r2SCAN gives interstitial H in SrNi4Cu8 (I4/mmm) an interstitial hydrogen binding energy of 0.09 eV, a relaxation volume of one H interstitial of 4.8 Å³ and a change in total magnetization of the cell upon insertion of one H atom of 0.00 Bohr magnetons. r2SCAN gives interstitial H in Hf5Ge4 (Pnma) an interstitial hydrogen binding energy of 0.14 eV, a relaxation volume of one H interstitial of 0.5 Å³ and a change in total magnetization of the cell upon insertion of one H atom of 0.00 Bohr magnetons. r2SCAN+rVV10 predicts that interstitial H in La2Co (C2/m) has an interstitial hydrogen binding energy of 0.84 eV, a relaxation volume of one H interstitial of -1.5 Å³ and a change in total magnetization of the cell upon insertion of one H atom of 0.00 Bohr magnetons. r2SCAN gives the H interstitial (H_i) in Ba2Mg16In (R3m) an interstitial hydrogen binding energy of 0.27 eV, a relaxation volume of one H interstitial of -0.3 Å³ and a change in total magnetization of the cell upon insertion of one H atom of 0.00 Bohr magnetons. r2SCAN predicts that interstitial H in Zr3Cu3O (Fd-3m) (remark: with a doubt in its output) has an interstitial hydrogen binding energy of 0.44 eV. r2SCAN gives the H interstitial (H_i) in Gd2ZrO5 (Cmcm) an interstitial hydrogen binding energy of -1.65 eV, a relaxation volume of one H interstitial of -1.3 Å³ and a change in total magnetization of the cell upon insertion of one H atom of 1 Bohr magnetons. r2SCAN predicts that the H interstitial (H_i) in Pd4Au3 (Immm) has an interstitial hydrogen binding energy of 0.13 eV, a relaxation volume of one H interstitial of 3.8 Å³ and a change in total magnetization of the cell upon insertion of one H atom of 0.00 Bohr magnetons. r2SCAN gives the H interstitial (H_i) in ZrNbC2 (R-3m) an interstitial hydrogen binding energy of -1.34 eV, a relaxation volume of one H interstitial of 2.8 Å³ and a change in total magnetization of the cell upon insertion of one H atom of 0.00 Bohr magnetons. r2SCAN gives the H interstitial (H_i) in PrCu4Al (P-6m2) (remark: 4f moments left out) an interstitial hydrogen binding energy of 0.28 eV, a relaxation volume of one H interstitial of 2.0 Å³ and a change in total magnetization of the cell upon insertion of one H atom of 0.00 Bohr magnetons. r2SCAN gives the H interstitial (H_i) in Y3AlN (Pm-3m) an interstitial hydrogen binding energy of 0.01 eV, a relaxation volume of one H interstitial of -0.1 Å³ and a change in total magnetization of the cell upon insertion of one H atom of 0.00 Bohr magnetons. r2SCAN gives the H interstitial (H_i) in MnCo10B3 (Fm-3m) an interstitial hydrogen binding energy of -0.23 eV, a relaxation volume of one H interstitial of 1.0 Å³, a change in total magnetization of the cell upon insertion of one H atom of -1.36 Bohr magnetons and a net magnetic moment reduction caused by one added H atom of 1.36 Bohr magnetons. r2SCAN predicts that the H interstitial (H_i) in Pd6B (C2/c) has an interstitial hydrogen binding energy of 0.19 eV, a relaxation volume of one H interstitial of 4.0 Å³ and a change in total magnetization of the cell upon insertion of one H atom of 0.00 Bohr magnetons.